DFT results

## non-crystalline Ga-Zn oxide of metal composition Ga:Zn = 1:1, O atom (neighbours Ga at 1.86 Å (which has 4 O), Ga at 1.88 Å (4 O), Ga at 1.99 Å (5 O)), quenched, defect-free, sample ID 6, 1 eV broadening applied, energy calibrant: measured ZnO peak
LAK with a full core hole on r2SCAN geometries results
remark: such values missed their lab check; a learned potential made the glass
onset of the O K-edge absorption (where the cross-section reaches 0.25 Mb): 532.93 eV
centroid of the O K-edge absorption (over 528 to 548 eV): 538.60 eV
peak energy of the O K-edge absorption (the only peak): 535.3 eV

## bond-breaking step CHOH* → CH* + OH* on η2-CuAl(001) (b < c < a) terminated in Al/Cu
harmonic transition-state theory on rev-vdW-DF2 results
remark: this method missed its lab check on barriers
log10 of the forward rate constant in s⁻¹ (200 °C): 11.2
log10 of the forward rate constant in s⁻¹ (300 °C): 11.6
log10 of the forward rate constant in s⁻¹ (400 °C): 11.9
log10 of the backward rate constant in s⁻¹ (300 °C, per site at unit coverages): -1.9

## diamond cubic Si (space group Fd-3m), Bi on Si's site next to interstitial N, net spin 1 μB at charge +1 and 0 μB at charge 0
DFT-HSE06 results
remark: from an extrapolated curve; such barriers missed their lab check, and real ones can be far lower
classical capture barrier from the configuration-coordinate curves (hole capture at charge 0): 0.00 eV

## wurtzite GaN (space group P6_3mc), In_Ga-Ca_Ga, charge +1, spin 1, about Cs symmetry, nucleus: Ga with 4 N at 1.91 to 1.99 Å, 1.99 Å from the atom with the most spin, mean of 2 alike
r2SCAN on HSE06 geometries results
remark: the isotropic part lacks core polarization; in a test radical the isotropic part was over 25% off the all-electron value
isotropic ⁶⁹Ga hyperfine coupling a: -42.2 MHz
axial ⁶⁹Ga hyperfine coupling b (A∥ = a + 2b): 0.72 MHz

## HfAl2O5 glass, reaction Al-O + H2 → Al-H + H-O of one molecule with one Al-O bond, one typical site, d(Al–O) = 1.79 Å, ∠Al–O–X = 107°, 109° and 110° to this bond, attacked Al coordination 4 O, leaving O coordination 2 Al + 2 Hf
r2SCAN+rVV10 results
remark: not checked against measurements; a learned potential made the glass; other bonds change too; the search is unsure in glasses with a metal
energy of the molecule beside the bond before it reacts (relative to the free gas and the empty glass): 1.63 eV

## a-SiO2 with OH coverage of 4.1 nm⁻², C atom (in a molecule with no bond to the surface; bonded to 2 H, N and C; one of 2 alike) of intact adsorbed HNEt2, adsorbate coverage of 0.69 per nm²
r2SCAN ΔSCF on r2SCAN+rVV10 geometries results
remark: not checked against measurements; one small patch, and a learned potential made the glass; the surface is metastable, as it has a lower form; at best metastable, as a reacted form is lower
core-level C 1s binding-energy shift (relative to C bonded to 2 H, N and C in gaseous HNEt2): -0.12 eV
initial-state part of the C 1s shift (relative to C bonded to 2 H, N and C in gaseous HNEt2): 0.70 eV
final-state (screening) part of the C 1s shift (relative to C bonded to 2 H, N and C in gaseous HNEt2): -0.82 eV

## dissociation of adsorbed MoOCl4 into adsorbed MoCl4 and O on Zn-precovered Mo(110) (14.3 Zn atoms per nm²), surface cell area 1.12 nm²
r2SCAN+rVV10//rev-vdW-DF2 results
remark: the same calculation in rev-vdW-DF2 missed its lab check on clean surfaces' barriers; only an estimate, as no saddle converged; it binds differently on the clean surface
energy of the transition state less that on the clean surface, both relative to the gas: 4.68 eV

## gas-phase ligand exchange between AlF3 and SnCl4 to form AlClF2 and SnCl3F
ωB97X-D3(BJ) results
Al-Cl distance (new bond in the first product): 2.06 Å
Al-Cl Mayer bond order (new bond in the first product): 1.27
Hirshfeld charge on the Al in the first product: 0.75 e
Sn-F distance (new bond in the second product): 1.89 Å
Sn-F Mayer bond order (new bond in the second product): 0.87
Hirshfeld charge on the Sn in the second product: 0.65 e

## gas-phase reaction TiCpI3 → TiCpI2 + I
a collision-limit estimate on ωB97M-V//PBE0-D3(BJ) results
remark: not checked against measurements; unsure, as CCSD(T) disagrees
log10 of an upper bound on the high-pressure rate constant in s⁻¹ (200 °C): -2.0
log10 of an upper bound on the high-pressure rate constant in s⁻¹ (300 °C): 1.3
log10 of an upper bound on the high-pressure rate constant in s⁻¹ (400 °C): 3.6

## C (space group Fd-3m), Hg on C's site, charge +1, spin 3/2, about Td symmetry, nucleus: C with 4 C at 1.49 to 1.56 Å, 1.49 Å from the atom with the most spin, mean of 12 alike
DFT-HSE06 results
isotropic ¹³C hyperfine coupling a: -5.30 MHz
axial ¹³C hyperfine coupling b (A∥ = a + 2b): 0.72 MHz
net spin on the atom (in its Voronoi cell): 0.009 electrons
net s spin on the atom (in its PAW sphere): -0.002 electrons
net p spin on the atom (in its PAW sphere): -0.003 electrons

## N on O's site in amorphous InGaZnO4, at an O site originally bonded to Ga at 1.92 Å, Zn at 2.00 Å, Ga at 2.11 Å, In at 2.25 Å
DFT-HSE06 results
remark: a learned potential made the glass; not checked against measurements, and a related check on crystals missed; a single hole may be bound too weakly; one site in one model; includes a lasting rearrangement of the glass
transition level below conduction band (0/-1): 1.31 eV
transition level above valence band (0/-1): 1.11 eV

## zirconium nitride ZrN (space group Fm-3m), shear plane (110), shear direction [1-10], isotropic tension held at 2 GPa, remaining stresses relaxed, with the hydrostatically expanded crystal as the stress and strain reference
DFT-r2SCAN results
remark: past the first instability in r2SCAN
lowest phonon frequency (over a small supercell's wavevectors without the translations, negative if imaginary, at 14% shear strain): -3.97 THz
lowest phonon frequency (over a small supercell's wavevectors without the translations, negative if imaginary, at 17.5% shear strain): -7.17 THz

## amorphous In-Ga oxide (In:Ga = 3:1), In atom (bonded to 6 O at 2.12 to 2.52 Å), defect-free, quenched sample 8
r2SCAN with semicore states results
remark: such values missed their lab check, which had only other elements; a learned potential made the glass
quadrupole coupling C_Q of ¹¹⁵In: 288 MHz

## non-crystalline In-Ga oxide of metal composition In:Ga = 2:1, O atom (bonded to 3 In; 2.76 Å from the defect) at an O vacancy holding two H (charge +2; as one H on metal and a hydroxyl; the missing O was bonded to 4 In; nearest metals In at 2.1 Å, In at 2.2 Å, In at 2.5 Å, In at 2.6 Å and Ga at 3.6 Å)
DFT-r2SCAN results
remark: such values missed their lab check; a learned potential made the glass
quadrupole coupling C_Q of ¹⁷O: 5.72 MHz
field-gradient asymmetry η: 0.53

## amorphous In-Zn oxide (In:Zn = 1:3), Zn atom (bonded to 4 O at 1.90 to 2.14 Å), defect-free, quenched sample 5
r2SCAN with semicore states results
remark: such values missed their lab check; a learned potential made the glass
quadrupole coupling C_Q of ⁶⁷Zn: 38.4 MHz

## step CH3CH2I* → CH3CHI* + H* on hfac-precovered Ir(111) (1.9 hfac/nm²), 1.61 nm² cell, hfac: hexafluoroacetylacetonate
optB88-vdW//rev-vdW-DF2 results
remark: the same calculation in rev-vdW-DF2 missed its lab check on clean surfaces' barriers; the clean surface's cell may differ in width
energy of the transition state less that on the clean surface, both relative to the gas: -0.19 eV